Simulation summary

formula & symmetry & system & functional & remark & result \\
\hline
ZnSiN2 (zinc silicon nitride) & #160 & at 5 GPa & SevenNet-l3i5+D3(BJ) (machine-learned potential) & - & volume per atom 10.2 A^3/atom \\
Zr3Li3Cu2 & P-62m & - & HSE06 & - & mean density of states in a window of roughly ±0.2 eV centred on EF 0.580 states/eV per atom \\
Sr6Se3TeS2 & #12 & - & PBEsol & - & volume per atom 29.7 A^3/atom \\
ordered Cd0.25Hg0.25Zn0.5Se & #156 & +2.25% shear strain between [11-20] and [1-100] & PBEsol & doubtful: the gap is so narrow that the bands may be crossed or inverted & theoretical lowest direct bandgap 0.063 eV \\
ordered GaP0.8Sb0.2 & #44 & +0.5% biaxial strain in the (100) plane & GFN1-xTB (tight binding) & without LO-TO splitting & top zone-centre optical mode 332 cm-1 \\
Ru2Al3 & #139 & -4.5% biaxial strain in the (110) plane, other dimensions held & r2SCAN & - & lowest Γ-point phonon frequency excluding acoustic modes (imaginary reported as negative) 154.2 cm-1 \\
ZrZn & #123 & - & HSE06 & - & mean density of states in a window of roughly ±0.2 eV centred on EF 0.179 states/eV per atom \\
Sc4C2SbAs & P-6m2 & - & HSE06 & - & theoretical VBM–CBM gap 0.00 eV \\